Calculated properties

Stillinger-Weber (force field) predicts that Cd6S2Se3Te in Pm has an incompressibility of 54 GPa.